When a Sc_{Hf} center in tetragonal HfO2 is calculated with DD-RSH-CAM (remark: less sure for a partly filled d or f shell; this method missed its lab check), the (1+/1-) thermodynamic transition level above the valence band edge is 2.13 eV and the (1+/1-) thermodynamic transition level below the conduction band edge is 5.18 eV.
We ran HISS on the Vac_{Si}–F_{C} pair in 4H-SiC (h site of Si, k site of C, net magnetization 2 μB in the +1 charge state and 1 μB in the 0 charge state, 0 charge state in a metastable structure) (remark: this method missed its lab check) and found that its (1+/0) thermodynamic transition level above the valence band edge is 2.07 eV and its (1+/0) thermodynamic transition level below the conduction band edge is 1.61 eV.
We ran r2SCAN on a vacancy of Si in β-Si3N4 in P63/m (in its lowest form at each charge) (remark: not checked against measurements) and found that its (1-/2-) thermodynamic transition level above the valence band edge is 1.12 eV, its pressure derivative of the (-1/-2) level position above the valence-band maximum is 2 meV/GPa and its pressure derivative of the (-1/-2) level depth below the conduction-band minimum is 12 meV/GPa.
When Al on Si's site next to Au on Si's site in diamond cubic Si in Fd-3m (net spin 2 μB at charge 0 and 1 μB at charge -1) is calculated with HISS (remark: the spin is unsure; this method missed its lab check), the (0/1-) thermodynamic transition level above the valence band edge is 0.73 eV and the (0/1-) thermodynamic transition level below the conduction band edge is 0.69 eV.